Calculated properties

rev-vdW-DF2//r2SCAN+rVV10 gives the etch step (*NH)2(*O)SiF + HF(g) → (*NH)2SiF2 + *OH (HF breaking the Si-O back bond; NH in place of two of the site's O neighbours) on α-cristobalite SiO$_2$(101) surface with 4.9 single silanols/nm² (1.63 nm² cell) (remark: r2SCAN+rVV10 missed its lab check on barriers) an E$_a$ (from the adsorbed state) of 1.69 eV, a transition-state energy minus the sum of the isolated reactant energies of 1.06 eV and a backward barrier of 1.16 eV.
r2SCAN+rVV10 predicts that the etch step (*Si)(*SiH)SiF2 + HF(g) → (*SiH)SiF3 + *SiH (HF breaking the Si-Si back bond; once the site has reacted with 1 HF) on Si(110), with one H on each top Si atom (1.25 nm² cell) (remark: this method missed its lab check on barriers; a higher saddle may lie on the way) has an E$_a$ (from the adsorbed state) of 1.23 eV, a transition-state energy minus the sum of the isolated reactant energies of 0.93 eV and a backward barrier of 2.91 eV.